First-principles data

## Fe4S2TeSe [P4mm]
r2SCAN-L results
density of states within about 0.4 eV of the Fermi energy: 0.726 states/eV per atom

## Ti₂TaNbAl₁₀Hg₂ [Pmm2, #25], close pair
HISS+SOC results
density of states within about 0.4 eV of the Fermi energy: 0.355 states/eV per atom

## MgCuP [P6₃/mmc, #194], magnesium-site gallium, 25% Ga
DFT-PBEsol results
density of states within about 0.4 eV of the Fermi energy: 0.186 states/eV per atom

## paramelaconite (Cu₄O₃), copper-site molybdenum (2-fold site), 1 in 16
DFT-r2SCAN results
density of states within about 0.4 eV of the Fermi energy: 0.258 states/eV per atom

## TiV₂Ru [F-43m, #216], neutral vanadium on the ruthenium site, 32-atom cell
DFT-PBEsol results
density of states within about 0.4 eV of the Fermi energy: 1.202 states/eV per atom

## Sc₃Sb₂S [P-3m1, #164]
DFT-HSE06 results
density of states within about 0.4 eV of the Fermi energy: 0.276 states/eV per atom

## Ca₆As₃O₂ [Fmmm, #69], arsenic-site germanium (8-fold site), 1 in 9
HISS results
density of states within about 0.4 eV of the Fermi energy: 0.405 states/eV per atom

## La₂Y₃ScTe₆ [P-1, #2]
DFT-PBEsol results
density of states within about 0.4 eV of the Fermi energy: 0.677 states/eV per atom